HSE06 on r2SCAN geometries gives an O atom (bonded to 4 In; 3.12 Å from the defect) at an O vacancy holding one H (charge +1; as H on metal; the missing O was bonded to 3 In and 1 Ga; nearest metals In at 2.1 Å, Ga at 2.2 Å, In at 2.2 Å, In at 2.5 Å and In at 3.4 Å) in amorphous InGaO_x (In/Ga = 3/1) (remark: such values missed their lab check; a learned potential made the glass) a ¹⁷O QCC (C_Q) of 2.81 MHz.
LAK on r2SCAN geometries gives an O atom (bonded to 1 In and 2 Zn; 1.98 Å from the defect) at interstitial H (charge -1; as a hydroxyl; nearest metals Zn at 2.4 Å, Zn at 2.5 Å, Zn at 2.8 Å, Zn at 2.8 Å and Zn at 2.8 Å) in amorphous InZnO_x (In/Zn = 1/1) (remark: such values missed their lab check; a learned potential made the glass; it may ionize in a larger cell; metals trap two of the electrons, and in HSE06 such forms are almost never as stable as charge +1) a ¹⁷O QCC (C_Q) of 3.98 MHz.
r2SCAN with semicore states gives an O atom (bonded to 1 In and 3 Zn at 1.96 to 2.13 Å) in amorphous In-Zn oxide (In:Zn = 1:2) (defect-free, quenched sample 7) (remark: such values missed their lab check; a learned potential made the glass) a ¹⁷O QCC (C_Q) of 4.67 MHz.
r2SCAN with semicore states gives an O atom (bonded to 2 Ga and 1 Zn at 1.84 to 1.94 Å) in amorphous GaZnO_x (Ga/Zn = 1/2) (pristine, quenched model 4) (remark: such values missed their lab check; a learned potential made the glass) a ¹⁷O QCC (C_Q) of 5.58 MHz.
HSE06 on r2SCAN geometries predicts that an O atom (bonded to 4 In; 2.58 Å from the defect) at an O vacancy (charge +2; the missing O was bonded to 3 In; nearest metals In at 2.3 Å, In at 2.5 Å, In at 3.2 Å, In at 3.6 Å and In at 3.7 Å) in amorphous InZnO_x (In/Zn = 5/1) (remark: such values missed their lab check; a learned potential made the glass; includes a lasting rearrangement of the glass) has a ¹⁷O QCC (C_Q) of 2.86 MHz.
LAK on r2SCAN geometries gives an O atom (bonded to 3 In and 1 Zn; 3.14 Å from the defect) at interstitial H (charge -1; as H on metal; nearest metals In at 1.9 Å, In at 2.0 Å, Zn at 2.7 Å, Ga at 2.9 Å and In at 3.4 Å) in In-Ga-Zn oxide (amorphous, 3:1:1 metal atomic ratio) (remark: such values missed their lab check; a learned potential made the glass; usually not the lowest form at this charge) a ¹⁷O QCC (C_Q) of -1.65 MHz.
r2SCAN predicts that an O atom (bonded to 3 Zn; to 1 Ga and 3 Zn without the defect; 2.87 Å from the defect) at an O vacancy with one H 3.0 Å away (charge -1; as H on metal; the missing O was bonded to 2 Ga and 2 Zn; the metals nearest to the vacant site are Ga at 1.1 Å, Ga at 1.7 Å, Zn at 2.5 Å, Ga at 3.2 Å and Zn at 3.4 Å) in amorphous GaZnO_x (Ga/Zn = 2/1) (remark: such values missed their lab check; a learned potential made the glass; metals trap two of the electrons; includes a lasting rearrangement of the glass) has a ¹⁷O QCC (C_Q) of 3.93 MHz and an asymmetry η_Q of the quadrupole coupling tensor of 0.09.
LAK on r2SCAN geometries predicts that an O atom (bonded to 1 In, 1 Ga and 1 Zn at 1.87 to 2.12 Å) in In-Ga-Zn oxide (amorphous, 2:1:3 metal atomic ratio) (pristine, quenched model 4) (remark: such values missed their lab check; a learned potential made the glass) has a ¹⁷O QCC (C_Q) of 5.32 MHz.
LAK on r2SCAN geometries predicts that an O atom (bonded to 3 In and 1 Ga at 2.10 to 2.18 Å) in In-Ga-Zn oxide (amorphous, 3:2:1 metal atomic ratio) (pristine, quenched model 3) (remark: such values missed their lab check; a learned potential made the glass) has a ¹⁷O QCC (C_Q) of 1.70 MHz.
r2SCAN gives an O atom (bonded to 3 Ga; to 2 Ga without the defect; 3.01 Å from the defect) at an O vacancy (charge 0; the missing O was bonded to 3 Ga; nearest metals Ga at 1.3 Å, Ga at 1.4 Å, Ga at 3.0 Å, Ga at 3.2 Å and Ga at 3.5 Å) in amorphous Ga-Zn oxide (Ga:Zn = 5:1) (remark: such values missed their lab check; a learned potential made the glass; includes a lasting rearrangement of the glass) a ¹⁷O QCC (C_Q) of 6.09 MHz and an asymmetry η_Q of the quadrupole coupling tensor of 0.50.
r2SCAN predicts that an O atom (bonded to 1 Ga and 2 Zn; to 1 Ga and 3 Zn without the defect; 3.63 Å from the defect) at interstitial H (charge -1; as a hydroxyl; nearest metals Zn at 2.5 Å, Ga at 2.5 Å, Zn at 2.5 Å, Ga at 2.6 Å and Ga at 3.0 Å) in amorphous GaZnO_x (Ga/Zn = 1/1) (remark: such values missed their lab check; a learned potential made the glass; metals trap two of the electrons; includes a lasting rearrangement of the glass; the sign means little, as η is near 1) has a ¹⁷O QCC (C_Q) of -3.21 MHz and an asymmetry η_Q of the quadrupole coupling tensor of 0.98.
r2SCAN predicts that an O atom (bonded to 3 In; 3.31 Å from the defect) at an O vacancy (charge +2; the missing O was bonded to 3 In; nearest metals In at 2.3 Å, In at 2.4 Å, In at 3.3 Å, In at 3.4 Å and In at 4.0 Å) in amorphous In2O3 (remark: such values missed their lab check; a learned potential made the glass; includes a lasting rearrangement of the glass) has a ¹⁷O QCC (C_Q) of 4.04 MHz and an asymmetry η_Q of the quadrupole coupling tensor of 0.59.
HSE06 on r2SCAN geometries gives an O atom (bonded to 1 In and 3 Zn; 3.62 Å from the defect) at an O vacancy (charge 0; the missing O was bonded to 4 Zn; nearest metals Zn at 1.6 Å, Zn at 1.8 Å, Zn at 1.8 Å, Zn at 2.2 Å and Zn at 2.7 Å) in amorphous InZnO_x (In/Zn = 1/5) (remark: such values missed their lab check; a learned potential made the glass; it may ionize in a larger cell) a ¹⁷O QCC (C_Q) of 2.68 MHz.
HSE06 on r2SCAN geometries predicts that an O atom (bonded to 4 Zn; 3.61 Å from the defect) at an O vacancy holding one H (charge +1; as H on metal; the missing O was bonded to 1 In, 1 Ga and 2 Zn; nearest metals Ga at 1.8 Å, Zn at 2.2 Å, In at 2.5 Å, Zn at 2.9 Å and Ga at 3.2 Å) in In-Ga-Zn oxide (amorphous, 1:1:2 metal atomic ratio) (remark: such values missed their lab check; a learned potential made the glass) has a ¹⁷O QCC (C_Q) of 3.17 MHz.
HSE06 on r2SCAN geometries gives an O atom (bonded to 1 In, 1 Ga and 2 Zn; to 1 In, 1 Ga and 1 Zn without the defect; 3.56 Å from the defect) at interstitial H (charge -1; as H on metal; nearest metals Ga at 1.6 Å, In at 2.6 Å, Ga at 2.7 Å, Zn at 2.7 Å and Ga at 2.8 Å) in In-Ga-Zn oxide (amorphous, 2:1:1 metal atomic ratio) (remark: such values missed their lab check; a learned potential made the glass; usually not the lowest form at this charge) a ¹⁷O QCC (C_Q) of -2.27 MHz.
r2SCAN gives an O atom (bonded to 2 In and 1 Ga; 2.61 Å from the defect) at an O vacancy holding two H (charge +2; as one H on metal and a hydroxyl; the missing O was bonded to 2 Ga; nearest metals Ga at 1.8 Å, Ga at 2.0 Å, Ga at 2.7 Å, In at 3.3 Å and In at 3.5 Å) in amorphous InGaO_x (In/Ga = 1/2) (remark: such values missed their lab check; a learned potential made the glass) a ¹⁷O QCC (C_Q) of 5.77 MHz and an asymmetry η_Q of the quadrupole coupling tensor of 0.51.
LAK on r2SCAN geometries predicts that an O atom (bonded to 1 Ga and 2 Zn at 1.82 to 1.94 Å) in amorphous GaZnO_x (Ga/Zn = 1/5) (pristine, quenched model 7) (remark: such values missed their lab check; a learned potential made the glass) has a ¹⁷O QCC (C_Q) of 4.08 MHz.
HSE06 on r2SCAN geometries predicts that an O atom (bonded to 2 In and 2 Ga; 3.44 Å from the defect) at an O vacancy with one H 2.6 Å away (charge -1; as H on metal; the missing O was bonded to 2 In and 1 Ga; the metals nearest to the vacant site are In at 1.4 Å, In at 1.9 Å, Ga at 2.2 Å, In at 3.4 Å and In at 3.4 Å) in amorphous InGaO_x (In/Ga = 2/1) (remark: such values missed their lab check; a learned potential made the glass; metals trap two of the electrons, and in HSE06 such forms are almost never as stable as charge +1) has a ¹⁷O QCC (C_Q) of 1.57 MHz.
r2SCAN predicts that an O atom (bonded to 1 In, 1 Ga and 2 Zn; 2.95 Å from the defect) at an O vacancy holding one H (charge -1; as H on metal; the missing O was bonded to 2 In and 1 Ga; nearest metals Ga at 1.6 Å, In at 1.6 Å, In at 2.8 Å, Ga at 3.2 Å and Zn at 3.5 Å) in In-Ga-Zn oxide (amorphous, 2:1:2 metal atomic ratio) (remark: such values missed their lab check; a learned potential made the glass; it may ionize in a larger cell; metals trap two of the electrons, and in HSE06 such forms are almost never as stable as charge +1) has a ¹⁷O QCC (C_Q) of 3.57 MHz and an asymmetry η_Q of the quadrupole coupling tensor of 0.24.
r2SCAN gives an O atom (bonded to 1 In and 2 Ga; 2.77 Å from the defect) at an O vacancy holding one H (charge +1; as H on metal; the missing O was bonded to 1 In, 1 Ga and 1 Zn; nearest metals Ga at 2.1 Å, Zn at 2.1 Å, In at 2.7 Å, Ga at 2.7 Å and Zn at 3.1 Å) in In-Ga-Zn oxide (amorphous, 1:4:1 metal atomic ratio) (remark: such values missed their lab check; a learned potential made the glass) a ¹⁷O QCC (C_Q) of 5.42 MHz and an asymmetry η_Q of the quadrupole coupling tensor of 0.39.
HSE06 on r2SCAN geometries predicts that an O atom (bonded to 1 Ga and 2 Zn; 2.27 Å from the defect) at an O vacancy (charge +2; the missing O was bonded to 1 In and 3 Zn; nearest metals Zn at 2.2 Å, In at 2.2 Å, Zn at 2.3 Å, Zn at 2.3 Å and In at 2.8 Å) in In-Ga-Zn oxide (amorphous, 5:1:3 metal atomic ratio) (remark: such values missed their lab check; a learned potential made the glass) has a ¹⁷O QCC (C_Q) of 5.67 MHz.
LAK on r2SCAN geometries gives an O atom (bonded to 1 In and 2 Zn; 2.89 Å from the defect) at interstitial H (charge +1; as a hydroxyl; nearest metals Zn at 2.3 Å, Zn at 2.4 Å, Zn at 2.8 Å, Zn at 2.9 Å and In at 2.9 Å) in In-Ga-Zn oxide (amorphous, 1:3:6 metal atomic ratio) (remark: such values missed their lab check; a learned potential made the glass) a ¹⁷O QCC (C_Q) of 4.76 MHz.
r2SCAN with semicore states gives an O atom (bonded to 3 In and 1 Ga at 1.85 to 2.26 Å) in amorphous InGaO_x (In/Ga = 1/5) (pristine, quenched model 3) (remark: such values missed their lab check; a learned potential made the glass) a ¹⁷O QCC (C_Q) of -1.68 MHz.
LAK on r2SCAN geometries predicts that an O atom (bonded to 2 In and 2 Zn; 3.15 Å from the defect) at interstitial H (charge -1; as H on metal; nearest metals Zn at 1.7 Å, In at 2.0 Å, Zn at 2.5 Å, In at 3.1 Å and In at 3.3 Å) in amorphous In-Zn oxide (In:Zn = 2:1) (remark: such values missed their lab check; a learned potential made the glass; usually not the lowest form at this charge; includes a lasting rearrangement of the glass) has a ¹⁷O QCC (C_Q) of 2.35 MHz.